Calculated properties

crystal & symmetry & system & functional & remark & result \\
\hline
Ba$_3$La$_2$(CO$_3$)$_5$F$_2$ & C2/m & T = 300 K & DFT (r2SCAN) & - & four phonon percent of heat carrying phonons scattering 12 \\
Sc$_4$CoAu$_3$ & P4/mmm & - & r2SCAN + SOC & - & magnetic anisotropy constant -0.34 MJ/m³; magnetic anisotropy energy -0.31 meV per magnetic atom \\
zincblende GaAs & - & interstitial zinc & hybrid DFT (HSE06) & - & zero phonon line (hole capture at charge +1) 0.96 eV; relaxation energy (hole capture at charge +1) 0.12 eV; emission peak if radiative (hole capture at charge +1) 0.83 eV; emission width at 300 K (hole capture at charge +1) 0.19 eV \\
Zn2Ni3O8 & C2/m & (201) surface, ending in half a plane of Ni over 2 O, from the bulk band edges & r2SCAN+U & - & surface electron affinity 5.5 eV \\
BaMg3Au2 & P6/mmm & 197Au Mössbauer spectrum & DFT (r2SCAN) & - & quadrupole splitting (Au) 1.92 mm/s; field gradient Vzz (Au) 18.1 ×10²¹ V/m²; field gradient's asymmetry (Au) 0.03 \\
Sr$_7$Au$_3$ & P6$_3$mc & - & DFT (r2SCAN) & - & electrons outside the atoms per formula unit 0.07 \\
4H-SiC covered by AlO$_{0.6}$N$_{0.6}$ & - & - & DFT (r2SCAN) & a learned potential made the glass & insulator density 3.007 g/cm³; insulator's optical permittivity 3.534 \\
C$_{24}$H$_{30}$Fe$_4$O$_{14}$ & P$\bar{1}$ & - & r2SCAN+rVV10 shifted to the HSE06 gap & - & direct absorption at 589 nm 5.4 per μm \\